DFT results

Task: estimate the r2SCAN+rVV10 with HSE06 band edges result for B on Ga's site in zinc-blende GaSb (F-43m).
Answer: sole stable charge state 0.00 e

Q: What does HSE give for a Fe substitutional on Sn (FeSn) in romarchite (tin(II) oxide) (remark: this method missed its lab check)?
A: The sole stable charge state is 0.00 e.

Task: estimate the DD-RSH-CAM result for a Hf substitutional on Si (HfSi) in β-carborundum.
Answer: sole stable charge state 0.00 e

Task: estimate the DD-RSH-CAM result for an O interstitial (O(i)) in zinc-blende boron monophosphide (F-43m) (remark: a further charge may be stable; a lower state may be missing; this method missed its lab check).
Answer: sole stable charge state 0.00 e

Q: What does DD-RSH-CAM give for Co on Zn's site in zinc-blende ZnSe (F-43m) (remark: this method missed its lab check)?
A: The sole stable charge state is 0.00 e.

Task: estimate the HSE result for a Si interstitial (Si(i)) in hexagonal molybdenum(IV) telluride (remark: a lower state may be missing; this method missed its lab check).
Answer: sole stable charge state 0.00 e

Task: estimate the DD-RSH-CAM result for a Ga substitutional on Al (GaAl) in zinc-blende aluminium arsenide.
Answer: sole stable charge state 0.00 e

Q: What does r2SCAN+rVV10 with HSE06 band edges give for an O interstitial (O(i)) in ordered InAs0.25P0.75 (P-43m) (alloy with ordered site occupancies) (remark: a lower state may be missing)?
A: The sole stable charge state is 0.00 e.

Q: What does DD-RSH-CAM give for a Mn substitutional on Ge (MnGe) in α-germanium(II) telluride (remark: this method missed its lab check)?
A: The sole stable charge state is 0.00 e.

Q: What does r2SCAN with HSE06 band edges give for a Mn substitutional on Sn (MnSn) in rutile tin(IV) oxide (P42/mnm) (remark: a further charge may be stable; this method missed its lab check)?
A: The sole stable charge state is 0.00 e.

Q: What does HSE give for Ag on Cu's site in Cu2O (Pn-3m)?
A: The sole stable charge state is 0.00 e.

Task: estimate the r2SCAN with HSE06 band edges result for an Y substitutional on Ti (YTi) in anatase (titanium(IV) oxide) (remark: a further charge may be stable; this method missed its lab check).
Answer: sole stable charge state -1 e